DFT results

Crystal & Symmetry & Method & Remark & Ga3AlN4–Ga3AlAs4 mixing energy (Pm endmembers as reference) [meV per atom] \\
\hline
Ga3AlAs2N2 & Pm & RPBE & doubtful: it includes the strain energy of another functional's geometry & 202.4 \\